Na2TaNbSe3Te in Cm | HSE06 (remark: doubtful: it includes the strain energy of another functional's geometry) | ΔE_mix vs. P3m1 Na2Nb2Se3Te and P3m1 Na2Ta2Se3Te -1.709 meV/atom